Computed values

[HSE06] HfCo4As2 [P42/mnm], (100) surface, 3.5 Å film: calculated band gap = 0.00 eV